DFT results

2H-MoS2 in P63/mmc, N–C defect pair (N_S–C_S), 2H polytype, at the measured lattice, charge -1, C3v symmetry, local vibrational mode: the 3rd highest of 4, 2-fold degenerate by DFT-PBEsol -> harmonic wavenumber 639 cm-1
hexagonal La2O3 in P-3m1, Si–N defect pair (Si_La–N_O), charge -2, at a 6-fold site of O, C1 but nearly Cs symmetry, local vibrational mode: the highest of 3, mainly a stretch of Si-N by DFT-r2SCAN (remark: its lab check passed, but had no case like this) -> harmonic wavenumber 660 cm-1, harmonic wavenumber (³⁰Si in place of ²⁸Si at the defect's Si) 657 cm-1, harmonic wavenumber (¹⁵N in place of ¹⁴N at the defect's N) 644 cm-1
GaN, Be–Mg defect pair (Be_i–Mg_Ga), charge +1, Cs symmetry, local vibrational mode: the highest of 8 by HSE06 at r²SCAN's lattice -> harmonic wavenumber 873 cm-1
bare W(110) surface, band of the bend of CH bonded to two C and three W (mixed with the bend of CH bonded to two C and W; the highest in wavenumber of 3 such; one mode per cell) at the reacting site after the step RuCp2 → Ru(C5H5)* + C5H5*, A_cell = 1.1 nm² by r²SCAN+rVV10 (remark: such values missed their lab check in r2SCAN+rVV10; the product may have lower forms) -> harmonic wavenumber 1193 cm-1, harmonic wavenumber with D in place of H 940 cm-1